- RhSr₂ (111) surface (Fm3̄m), 8.3 Å thick film: SCAN+rVV10 density of states within about 0.2 eV of the Fermi level 1.073 states/eV per atom
- PtSnO₄ (010) surface (Cmmm), 6.6 Å thick film: MS0 (remark: doubtful) work function 6.4 eV